DFT results

Task: estimate the r²SCAN result for monoclinic Pd₆Au₂Bi [C2/m].
Answer: electrons per atom (filled shells, Pd 4d) 9.4, band centre from the Fermi level (filled shells, Pd 4d) -2.38 eV, electrons per atom (filled shells, Au 5d) 9.7, band centre from the Fermi level (filled shells, Au 5d) -4.25 eV, electrons per atom (filled shells, Bi 6s) 1.8 and band centre from the Fermi level (filled shells, Bi 6s) -11.26 eV

Q: What does r²SCAN give for orthorhombic SrPdCu₂Ga [Imm2]?
A: The field gradient Vzz (Sr) is -2.04 ×10²¹ V/m², the field gradient's asymmetry (Sr) is 0.20, the quadrupole coupling size (Sr) is 15.0 MHz, the highest NQR line (Sr) is 2.50 MHz, the field gradient Vzz (Pd) is 5.91 ×10²¹ V/m² and the field gradient's asymmetry (Pd) is 0.67.

Task: estimate the r²SCAN result for monoclinic Ca₂PmTaO₆ [Pc].
Answer: field gradient Vzz (Ta) -8.05 ×10²¹ V/m², field gradient's asymmetry (Ta) 0.77, quadrupole coupling size (Ta) 617 MHz and highest NQR line (Ta) 124 MHz

Task: estimate the r2SCAN+rVV10 result for orthorhombic LaY₄Te₅ [Immm].
Answer: mean Bader charge (La) 1.42 e, mean Bader charge (Y) 1.64 e and mean Bader charge (Te) -1.60 e